With PET-OMat-S (machine-learned potential), we obtain for CaFeNiSi2 (I-4m2, no. 119) a formation energy of -0.56 eV per atom.
Calculations on an Au dopant on an Ag site (AuAg) in AgCu4Ti3 (Pmm2, no. 25) (sublattice concentration 1/4) with r2SCAN+rVV10 yield a substitution energy of -0.83 eV.